DFT results

r2SCAN meta-GGA run on AgInSn (F4̄3m) finished: lattice parameter a = 6.671 Å, crystallographic density D_x = 7.637 g/cm3, avg. NN distance r_NN = 2.889 Å, Ag–neighbour distance averaged over the 8 closest atoms = 2.889 Å
HSE06 hybrid DFT run on Mg₃Zn₂Sn(110) (P4/mmm), 9.4 Å thick layer finished: work function Φ = 3.75 eV
DFT (PBEsol) run on InSb (P3m1), Si(Sb) center, on 1 of 18 sublattice sites (remark: doubtful) finished: substitution energy = 0.94 eV
HSE06 hybrid DFT run on Co₃Si(101) (I4/mcm), 4.0 Å thick layer finished: calculated band-gap energy = 0.00 eV [lab value: bulk Co3Si (phase not stated): band gap 0 eV (metallic, no gap)]
HSE06 hybrid DFT run on Hf₂MnRh(110) (Fm3̄m), 9.0 Å thick layer (remark: doubtful: it includes the strain energy of another functional's geometry) finished: surface formation energy = 1.66 J m-2
HSE06 hybrid DFT run on HfTa₃C₂As₂(112̄0) (P3m1), 5.0 Å thick layer finished: electronic DOS in a window of about ±0.2 eV centered on the Fermi energy = 0.416 states/eV per atom
PET-MAD-S 1.6 (machine-learned potential) run on Ti₃Ta₃GeSi₂ (P6̄2m) finished: bulk modulus B_0 = 161 GPa
DFT (PBEsol) run on Pt₆AuSn (P4/mmm), Cu(Au) center, on 1 of 4 sublattice sites finished: substitution energy = -0.49 eV
HSE12 run on Zn₂PAt(110) (I4̄2d), 6.3 Å thick layer finished: calculated band-gap energy = 3.23 eV
r2SCAN+rVV10 run on Pt₂In₃ (P3̄m1), Na(In) center (6-fold site), on 1 of 18 sublattice sites finished: electronic DOS in a window of about ±0.4 eV centered on the Fermi energy = 0.224 states/eV per atom
DFT (PBEsol) run on Zn₄AlIn₃N₄O₄ (P1) finished: m_e* = 0.10 m0
r2SCAN meta-GGA run on La2Ni3 (Cmce), (110) surface, 6.6 Å film (remark: doubtful: it includes the strain energy of another functional's geometry) finished: surface formation energy = 1.12 J m-2
PET-OMat-S (machine-learned potential) run on HgMoNi2 (P4/mmm) finished: bulk modulus B_0 = 164 GPa
HSE06 hybrid DFT run on MgHgZn2Se4 (I-42m), Cu substituting for Zn, 1 in 8 (remark: doubtful) finished: M_tot per cell = 1 Bohr magnetons, largest atomic spin magnetic moment = 0.252 Bohr magnetons
HSE06 hybrid DFT run on NbPt₂(110) (Immm), 11.4 Å thick layer finished: electronic DOS in a window of about ±0.2 eV centered on the Fermi energy = 0.509 states/eV per atom
HSEsol run on AlGeTe₃, neutral V(Ge) center in a sheet, simulation box of 40 atoms (remark: doubtful) finished: ionisation energy = 5.84 eV
DFT-LDA run on CaMg14Zr (P-6m2) finished: electronic DOS in a window of about ±0.4 eV centered on the Fermi energy = 0.551 states/eV per atom
DFT (PBEsol) run on InGeBr₃ (P1̄) finished: calculated width of the largest electronic gap close to E_F = 1.418 eV, calculated energy gap between occupied and unoccupied states = 1.418 eV
SevenNet-l3i5 (machine-learned potential) run on ZrPd3Ge2 (Pmc21), Bi substituting for Ge (next to 8 Pd and 1 Zr), 1 in 8 finished: substitution energy = 1.01 eV
HSE06+D3(BJ) run on Ti₃VTe₈ (R3̄m), nanosheet, 2 layers thick finished: calculated band-gap energy = 0.00 eV
optPBE-vdW run on La2Ag4ZnAl3 (C222), Ge substituting for Al (4-fold site), 1 in 9 finished: electronic DOS in a window of about ±0.4 eV centered on the Fermi energy = 0.639 states/eV per atom
DFT (PBEsol) run on Ba₂Ti₂O₅ (P4/mmm), Hf(Ti) center, on 1 of 8 sublattice sites finished: electronic DOS in a window of about ±0.4 eV centered on the Fermi energy = 0.370 states/eV per atom
DFT (PBEsol) run on Rb₂CaZn₂S₄ (C2/m) finished: E_f = -1.28 eV atom⁻¹
HSE06 hybrid DFT run on w-BN, Cu replacing B, 1 in 24 finished: calculated width of the largest electronic gap close to E_F = 4.620 eV, calculated energy gap between occupied and unoccupied states = 0.951 eV, M_tot per cell = 2 Bohr magnetons, largest atomic spin magnetic moment = 0.821 Bohr magnetons [lab value: undoped BN (phase not stated): band gap 6.4 eV (300 K, indirect)]
HSE06+D3(BJ) run on Mo₃VS₆Se₂ (Cm), neutral Vac(S) center (site 6 of 6), simulation box of 24 atoms finished: electronic DOS in a window of about ±0.4 eV centered on the Fermi energy = 0.087 states/eV per atom, spin polarization near the Fermi level = -23.19 %, M_tot per cell = 1.983 Bohr magnetons, largest atomic spin magnetic moment = 1.135 Bohr magnetons
MACE-MPA-0 (machine-learned potential) run on HfTiC₂ (R3m) finished: E_f = -0.91 eV atom⁻¹
HSE06 hybrid DFT run on Ba2CuGa3Al4 (C222), Si substituting for Ga (5-fold site), 1 in 9 finished: substitution energy = 0.22 eV
r2SCAN meta-GGA run on V₃PtN(100) (C2/m), 8.8 Å thick layer finished: avg. NN distance r_NN = 2.089 Å, film thickness measured between the outermost atomic centers = 6.687 Å, minimum interatomic distance = 1.922 Å
rVV10 run on HfVS₂Se₂ (Pm) finished: E_f = -1.10 eV atom⁻¹
HISS run on cubic CaSiO3 perovskite (Pm-3m) finished: calculated width of the largest electronic gap close to E_F = 7.323 eV, calculated energy gap between occupied and unoccupied states = 7.323 eV
DFT (PBEsol) run on NiAg₈(110) (I4/mmm), 6.0 Å thick layer finished: work function Φ = 4.48 eV
HISS+SOC run on Zr₂Pd₂AlSb(110) (I4̄2d), 11.0 Å thick layer finished: ionisation energy = 3.96 eV